We ran r2SCAN on Ga₃O₃N (P-6, #174) and found that its hole mass (along c) is 1.6 m_e.